DFT results

formula	space group	system	theory	remark	result
hexagonal ZrWS4	P-6m2	-	optB88-vdW	doubtful	density of states within about 0.2 eV of the Fermi level 0.189 states/eV per atom
alpha-elemental gallium	-	biaxially strained by +3.6% in the (100) plane, cell otherwise fixed	PBE+rVV10L	-	density of states within about 0.2 eV of the Fermi level 0.237 states/eV per atom; energy relative to the unstrained cell 15.88 meV/atom; mean in-plane stress, positive in tension 3.525 GPa
Mg2Pb	Fm-3m	-	DFT-PBEsol	-	density of states within about 0.2 eV of the Fermi level 0.095 states/eV per atom
monoclinic WZrGe2Si2	C2	keeping the TiWGe2Si2 lattice	rSCAN	-	density of states within about 0.2 eV of the Fermi level 0.253 states/eV per atom
AlB2-type ScB2	P6/mmm	-1% uniaxial strain along [1-100]	DFT-PBE	-	density of states within about 0.2 eV of the Fermi level 0.304 states/eV per atom; mean Fermi velocity 6.047 10⁵ m/s; energy relative to the unstrained cell 1.616 meV/atom; uniaxial stress, positive in tension -5.082 GPa
CoPt2Ni	P3m1	-1.5% biaxial strain in the (0001) plane	WC	-	density of states within about 0.2 eV of the Fermi level 1.149 states/eV per atom; mean Fermi velocity 3.312 10⁵ m/s; spin polarisation near the Fermi level -65.59 %; largest spin moment on one atom 1.948 μB
orthorhombic Ru5Mo3	Pmm2	+3% isotropic strain within the (001) plane	DFT (r2SCAN)	-	density of states within about 0.2 eV of the Fermi level 1.005 states/eV per atom; energy relative to the unstrained cell 38.44 meV/atom; mean in-plane stress, positive in tension 14.03 GPa
monoclinic W2TaMoN4	P2/m	at 2.5 gigapascals	DFT (r2SCAN)	-	density of states within about 0.2 eV of the Fermi level 0.462 states/eV per atom